formula, symmetry, case, functional, result
monoclinic HfTi4N, #15, "biaxial ε∥ = +3.6%, (010) plane", DFT (r2SCAN), d_max from Hf to its first coordination shell 3.243 Å; out-of-plane strain normal to (010) -3.133 %
orthorhombic Sc3HfCo4, #47, "biaxial ε∥ = +1.5%, (001) plane", DFT (PBEsol), d_max from Hf to its first coordination shell 2.713 Å; out-of-plane strain normal to (001) -1.285 %
HfZr2Pd4As4, Pm, +2.25% uniaxial strain along [001], DFT (r2SCAN), d_max from Hf to its first coordination shell 3.236 Å; avg. transverse strain εT -0.745 %
orthorhombic Hf3Ti2In3, #71, -, DFT (r2SCAN), d_max from Hf to its first coordination shell 3.203 Å
monoclinic HfZrMo4O16, #5, "biaxial ε∥ = +1%, (001) plane", DFT (r2SCAN), d_max from Hf to its first coordination shell 2.316 Å; out-of-plane strain normal to (001) -0.724 %
orthorhombic HfV2Ta6C6, #71, "biaxial ε∥ = -2.4%, (010) plane", DFT (r2SCAN), d_max from Hf to its first coordination shell 2.196 Å; out-of-plane strain normal to (010) 2.032 %
orthorhombic HfZr2Ni4Ge4, #71, +0.5% uniaxial strain parallel to [100], DFT (r2SCAN), d_max from Hf to its first coordination shell 2.754 Å; avg. transverse strain εT -0.144 %
orthorhombic HfSn3O8, #65, -, DFT (PBEsol), d_max from Hf to its first coordination shell 2.072 Å
monoclinic HfZrV2Se8, #10, at 3 GPa, rev-vdW-DF2, d_max from Hf to its first coordination shell 2.633 Å; volume strain εV -6.600 %
HfO2, Pbcn, -, hybrid DFT (HSE06), d_max from Hf to its first coordination shell 2.149 Å
monoclinic Hf2Zr2S5Te3, #6, -3.6% uniaxial strain parallel to [001], r²SCAN+D3(BJ), d_max from Hf to its first coordination shell 2.867 Å; avg. transverse strain εT 0.863 %
triclinic HfTiMo2O10, #2, +0.8% uniaxial strain parallel to [001], DFT (r2SCAN), d_max from Hf to its first coordination shell 2.129 Å; avg. transverse strain εT -0.116 %
monoclinic Ag2HfSe3, #12, at 2 GPa, DFT (r2SCAN), d_max from Hf to its first coordination shell 3.210 Å; volume strain εV -4.800 %
monoclinic HfZrI4Cl2, #5, "biaxial ε∥ = +1%, (001) plane", r²SCAN+D3(BJ), d_max from Hf to its first coordination shell 2.511 Å; out-of-plane strain normal to (001) -0.132 %
Ca2HfNb3Ir4, C222, -, DFT (r2SCAN), d_max from Hf to its first coordination shell 2.647 Å
orthorhombic HfZrNi2Au, #65, "biaxial ε∥ = +2%, (001) plane", DFT (r2SCAN), d_max from Hf to its first coordination shell 2.661 Å; out-of-plane strain normal to (001) -2.234 %